DFT results

rev-vdW-DF2//r²SCAN+rVV10 run on initially clean, siloxane-capped alpha-quartz SiO2(0001) after adsorption of 7.0 × 10¹⁴ HBr molecules/cm², removal of one surface atom as SiBr4(g), A = 1.44 nm² per surface cell (remark: not checked against measurements; a rebuilt layer, which a real surface needn't reach; an upper bound) finished: energy cost of removal at the easiest site found, with any ligands abstracted from the surface = 1.33 eV
PBE0-D3(BJ) run on gaseous Al(MeCp) finished: distance from the Al centre to the nearest C ligand atom = 2.328 angstrom, maximum Al-C bond length (center to ligand) = 2.351 angstrom, IAO charge on the central Al = 0.29 e, q_Bader of the central Al = 0.79 e
r²SCAN+rVV10 run on Ti lattice-matched in-plane to an Pd(100) substrate, 1 ML thick (remark: the slab's magnetism may be an artefact) finished: work function, φ = 3.86 eV, shortest distance between the first layer and substrate Pd atoms = 2.65 angstrom, atoms-in-molecules (AIM) charge per atom of the first layer = 0.76 e, magnitude of the Hirshfeld spin moment per top-layer atom = 1.72 μB, d-band center of the top layer relative to the Fermi level = 0.87 eV
binary-encounter-Bethe (BEB) theory on Hartree-Fock orbitals with an ωB97M-V threshold run on gaseous Ru(CO)3(NCMe), name: (acetonitrile)tricarbonylruthenium (remark: not checked against measurements; Hartree-Fock's electronic state may differ from DFT's) finished: electron-impact ionization rate constant (Maxwellian EEDF, Te = 2 eV) = 1e-15 m³/s, electron-impact ionization rate constant (Maxwellian EEDF, Te = 3 eV) = 5.6e-15 m³/s, electron-impact ionization rate constant (Maxwellian EEDF, Te = 5 eV) = 2.8e-14 m³/s, electron-impact ionization rate constant (Maxwellian EEDF, Te = 10 eV) = 1.3e-13 m³/s
r²SCAN+rVV10 run on antipolar o-Hf0.5Zr0.5O2 (Pbca) with 12.5% of cation sites occupied by Al and 12.5% by Ta, cell and ions relaxed to zero stress, single Hf12Zr12Al4Ta4O64 SQS cell (remark: not checked against measurements) finished: smallest of the three pseudocubic lattice parameters = 4.944 angstrom, middle pseudocubic lattice parameter = 5.019 angstrom, largest pseudocubic lattice parameter = 5.177 angstrom
r²SCAN+rVV10 run on van der Waals stack of 4 MoS2 monolayers arranged as AbA/BcB/AbA/BcB, planes listed from the bottom, A/B/C for anions, vertical displacement field given as D/ε0, positive values point upward, atomic coordinates frozen (remark: not checked against measurements) finished: αzz/ε_0 (out-of-plane electronic polarizability per area, from the slope of potential step vs. field) = 20.56 angstrom
detailed balance with unit sticking on r²SCAN+rVV10//rev-vdW-DF2 run on cyclo[CH2CH2CH2CH2CH2] adsorbed on Al/Rh-terminated RhAl(110) (remark: the same calculation in rev-vdW-DF2 missed its lab check on binding energies) finished: log10 of the desorption rate constant in s⁻¹ at 200 °C = 9.0, log10 of the desorption rate constant in s⁻¹ at 300 °C = 10.2, log10 of the desorption rate constant in s⁻¹ at 400 °C = 11.1
PBE0-D3(BJ)//ωB97X-D3(BJ) run on gas-phase ion-pair formation e⁻ + BMe2(O2CH) → BMe2⁺ + O2CH⁻ + e⁻ (remark: not checked against measurements) finished: reaction threshold energy from thermochemistry at 0 K = 8.21 eV
r²SCAN-D4//ωB97X-D3(BJ) run on MoO(OH)2⁻ formation by electron attachment to gas-phase MoO2(OH)2 with loss of a neutral oxygen atom (remark: not checked against measurements) finished: reaction threshold energy from thermochemistry at 0 K = 5.72 eV
r²SCAN on r²SCAN+rVV10 geometries run on clean TiN(100), surface Ti atom (bonded to 5 N and H; 0.1 Å below the adsorbate-free surface's top heavy atom) beside intact adsorbed Ta(NMe2)5, coverage 0.86 × 10¹⁴ cm⁻² finished: Q_Bader of Ti (ground state) = 1.77 e, Bader charge of Ti with the core hole (hole charge included) = 1.39 e
r²SCAN ΔSCF on r²SCAN+rVV10 geometries run on hydroxylated monoclinic HfO2(-111), with 2.3 terminal OH and 2.3 bridging OH per nm², Cl atom (bonded to Al) of intact adsorbed AlCl3, coverage 0.76 per nm² (remark: its lab check passed, but had no case like this) finished: Cl 2p3/2 BE (vs. E_vac of the adsorbate-free surface, one-point calibration to experiment) = 202.92 eV
rev-vdW-DF2 run on reaction Sc(MeCp)* + H* → Sc* + MeCpH* on Al/Sc-terminated Al3Sc(111), MeCpH: 1-methylcyclopentadiene (remark: this method puts whole depositions too far uphill) finished: reaction energy at infinite separation of the adsorbed species = 2.10 eV
LAK + Boltzmann transport with a constant relaxation time run on lutetium telluride Lu7Te [Cmcm, #63], r²SCAN geometry, a < b < c setting (remark: the same calculation in r2SCAN missed its lab check on Hall coefficients for a constant mean free path; a lower, magnetic state may exist; so anisotropic that a polycrystal's value can lie far from the mean) finished: ordinary low-field Hall coefficient RH for B ∥ a at 295 K (negative for electrons) = -14.7 ×10⁻¹⁰ m³/C, low-field ordinary Hall constant at 295 K for a field applied along the b direction (positive if hole-like) = 0.378 ×10⁻¹⁰ m³/C, low-field ordinary Hall coefficient RH at 295 K for B ∥ c = -5.46 ×10⁻¹⁰ m³/C, direction-averaged initial slope dρ_H/dB of the ordinary Hall resistivity at 295 K (negative if electron-like) = -6.60 ×10⁻¹⁰ m³/C
r²SCAN+rVV10 run on a free-standing (11-20) film of 10 cation layers cut from wurtzite (P63mc) GaN, with 1 HF taken up on each face per 29 Å² cell (remark: not checked against measurements) finished: ⟨q_Bader⟩ of cations in cation layer 1 (surface layer = 1, average of both faces) = 1.64 e, ⟨q_Bader⟩ of cations in cation layer 2 (surface layer = 1, average of both faces) = 1.63 e, ⟨q_Bader⟩ of cations in cation layer 3 (surface layer = 1, average of both faces) = 1.62 e, ⟨q_Bader⟩ of cations in cation layer 4 (surface layer = 1, average of both faces) = 1.62 e, ⟨q_Bader⟩ of cations in cation layer 5 (surface layer = 1, average of both faces) = 1.62 e
LDA run on wurtzite ZnO with Li on 25% of the cation sites and Al on 25% of the cation sites, stress-free, one quasi-random Zn24Li12Al12O48 cell (remark: not checked against measurements) finished: a-axis length = 3.123 angstrom, unit-cell edge c = 4.989 angstrom
HSE06 (partly with r²SCAN force constants) + T-matrix and Boltzmann transport run on zinc-blende indium(III) arsenide [F-43m, #216], Sn_In, +1 charge state, excluding phonon scattering by free carriers (remark: the same calculation in r2SCAN missed its lab check on dopants that give free carriers; the defect's scattering is probably a little low) finished: phonon thermal conductivity at room temperature and a defect density of 1 × 10¹⁷ cm⁻³ = 27.3 W/m·K, κL at room temperature with 1 × 10¹⁸ defects/cm³ = 27.2 W/m·K, 300 K lattice thermal conductivity at a defect density of 1E19 cm-3 = 27.0 W/m·K, κ_latt(300 K) at a defect concentration of 1×10²⁰ cm⁻³ = 25.3 W/m·K, lattice part of the thermal conductivity at room temperature with 1 × 10²¹ defects per cm³ = 18.5 W/m·K
r²SCAN+rVV10 run on one Nb atom on free-standing monolayer 1H-WSe2 with two Se vacancies, one in each face and as close as they can be (remark: this method missed its lab check) finished: binding strength at the deepest site, measured from the isolated atom (positive if bound) = 5.00 eV, relative energy of the permeation transition state (reference: isolated atom) = -2.87 eV, lowest-energy-site energy with respect to bulk niobium = 1.77 eV, ETS for penetration vs. bulk Nb = 3.89 eV, ΔE at the most stable site, relative to an adatom on the defect-free sheet = -3.30 eV, relative energy of the pass-through transition state (zero: adatom on pristine sheet) = -1.18 eV
scalar-relativistic r²SCAN run on two-atom system of uncharged Zn and Xe in free space, lowest electronic state identified finished: HOMO eigenvalue at an interatomic distance of 0.7 Å = -2.06 eV, HOMO eigenvalue at an interatomic distance of 0.8 Å = -2.41 eV, HOMO eigenvalue at an interatomic distance of 0.9 Å = -2.74 eV, HOMO eigenvalue at an interatomic distance of 1 Å = -3.04 eV, HOMO eigenvalue at an interatomic distance of 1.1 Å = -3.21 eV, HOMO eigenvalue at an interatomic distance of 1.2 Å = -3.32 eV
PBEsol run on CsCl-type AlPd, r2SCAN-relaxed structure finished: specific Sharvin conductance, (001) plane = 0.911 ×10¹⁵ S/m², specific Sharvin conductance, (110) plane = 0.928 ×10¹⁵ S/m², specific Sharvin conductance, (111) plane = 0.961 ×10¹⁵ S/m²
r²SCAN on r²SCAN+rVV10 geometries run on freestanding HfO2 membrane with (001) faces and 6 cation layers, derived from the polar oIII polymorph (Pca2_1), polar axis c, 1×2 cell, with 2 × (OH⁻ added on the positive face and H⁺ added on the negative face), doped with 1 Nb for Hf and 1 N for O per 52 Å² cell, dopants in the middle layers (remark: not checked against measurements; sensitive to the arrangement of H; its sign can depend on which middle layer the dopants took) finished: change in E_vac(positive polar face) − E_vac(negative polar face) due to doping = 0.14 eV
rev-vdW-DF2 run on CHCHCH* → C2H2* + CH* on Ni/Si-terminated NiSi(111) (remark: this method missed its lab check; a much lower path may exist) finished: Ea from the adsorbed reactant = 1.60 eV
optB88-vdW//rev-vdW-DF2 run on SiHCl3 adsorbate on Ru(0001) (remark: the same calculation in rev-vdW-DF2 missed its lab check; some starts fell apart, so it may be short-lived) finished: energy of adsorption (negative = exothermic) = -0.60 eV, formation energy E_f with respect to gaseous HCl, SiH4 and H2 = -3.10 eV
scalar-relativistic r²SCAN run on two-atom system of uncharged Y and Ba in free space, lowest electronic state located, positive if the negative end points away from Ba finished: dipole moment with the atoms 0.8 Å apart = 0.80 D, dipole moment with the atoms 0.9 Å apart = 2.58 D, dipole moment with the atoms 1 Å apart = 3.21 D, dipole moment with the atoms 1.1 Å apart = 3.21 D, dipole moment with the atoms 1.2 Å apart = 1.87 D, dipole moment with the atoms 1.3 Å apart = 0.72 D
CCSD(T)//PBE0-D3(BJ) run on the gas-phase reaction SnEt2 → SnHEt + C2H4 (remark: not checked against measurements; the saddle lies below the separated products) finished: HTS − H_reactants at 298 K, single step = 83.9 kJ/mol
PBEsol run on intermetallic ScPtGa [Pnma, #62], geometry optimized at the r²SCAN level, axis convention b < a < c finished: average carrier speed at the Fermi level = 5.51 ×10⁵ m/s
HSE06 on r²SCAN geometries run on Ga2O3 in the amorphous phase, O atom (bonded to 3 Ga; 3.66 Å from the defect) at interstitial H (charge -1; as a hydroxyl; nearest metals Ga at 2.4 Å, Ga at 2.5 Å, Ga at 2.5 Å, Ga at 2.6 Å and Ga at 2.7 Å) (remark: such values missed their lab check; a learned potential made the glass; metals trap two of the electrons, and in HSE06 such forms are almost never as stable as charge +1; includes a lasting rearrangement of the glass) finished: ¹⁷O quadrupolar coupling constant C_Q = 6.29 MHz
RPBE on rescaled rev-vdW-DF2 geometries run on Ta_Mo in Mo3Si(110) (Si-terminated, site depth 4.1 Å) (remark: the same calculation in rev-vdW-DF2 missed its lab check on pure metals) finished: formation energy of substitutional Ta on the Mo site (referenced to the elemental solids) = -0.15 eV
rev-vdW-DF2 run on solid Hf(C12H20N)(C7H7) (C12H20N has SMILES CC(C)(C)c1ccc(C(C)(C)C)[n-]1, C7H7 has SMILES C1=CC=C[CH-]C=C1), molecular crystal, sp. gr. P21/c, Z(primitive) = 4, assumed isotypic with the Zr analogue (remark: this method missed its lab check on differences between like compounds; this functional's sublimation energies depend on the pseudopotentials) finished: vibrationless sublimation energy Δ_subE at 0 K = 123.4 kJ/mol, Δ_subH at 298 K (approximated by static Δ_subE − 2RT) = 118.4 kJ/mol, E(unrelaxed isolated molecule) − E(crystal per molecule) = 125.1 kJ/mol, intramolecular energy change on going from the crystal conformation to the relaxed gas-phase conformation = -1.7 kJ/mol
r²SCAN+rVV10 run on O-deficient orthorhombic Pca2_1 Hf0.5Zr0.5O2 with uncompensated vacancies on 3.12% of the O sites, (001) film, biaxial strain ε = 0%, one quasi-random cation arrangement in a Hf16Zr16O62 cell finished: mean atomic charge of Hf from Bader analysis = 2.71 e, mean atomic charge of Zr from Bader analysis = 2.55 e, mean atomic charge of O from Bader analysis = -1.36 e
HSE06 on r²SCAN+rVV10 geometries run on the 180° domain wall on (21-30) in wurtzite Ga0.630Sc0.370N, an IDB* with a kink every 2½ cells, whose step moves those kinks, one random arrangement of 216 sites (remark: not checked against measurements) finished: domain-wall energy = 210 mJ/m²
PBEsol with a finer k-mesh on r²SCAN+rVV10 geometries run on a shorted capacitor of tetragonal (P4mm) PbTiO3 (001) between V(001) electrodes, 17 cation planes thick, ending in TiO2, bcc V strained to fit the film, abrupt single-domain model (remark: the same calculation in HSE06 missed its lab check; the electrode is strained by up to 7.9%; sensitive to the k-mesh; carriers spilled into the film in r2SCAN+rVV10, so barriers and fields reflect a pinned band edge, not the interface) finished: electron SBH at the interface on the tail side of the polarization vector = 0.09 eV, electron SBH at the interface on the head side of the polarization vector = -0.37 eV, hole SBH at the interface on the tail side of the polarization vector = 1.55 eV, hole injection barrier at the electrode to which the polarization points = 2.01 eV
rev-vdW-DF2 run on CH3F* on the Ni-terminated δ-Ni2Si(100) surface (axes b < a < c) finished: ΔZPVE on adsorption = 0.03 eV, Bader charge on the adsorbate (net) = -0.01 e, ΔΦ upon adsorption (1 adsorbate per 1.05 nm²) = -0.62 eV, highest-frequency harmonic mode of the adsorbate = 3066 cm^-1